DFT results

formula; case; functional; remark; isotropic ¹³⁹La hyperfine coupling a [MHz]; axial ¹³⁹La hyperfine coupling b (A∥ = a + 2b) [MHz]
hexagonal La2O3; H_i-N_O, charge -1, spin 1/2, on the O site with 6 La at a mean 2.73 Å, about C3v symmetry, nucleus: La with 7 O at 2.36 to 2.82 Å, 4.23 Å from the atom with the most spin, mean of 3 alike; r2SCAN on HSE06 geometries; "hardly checked against measurements for such a metal; this charge is never the stable one; the orbital term is left out, and may be large; the isotropic part lacks core polarization"; -9.11; 2.11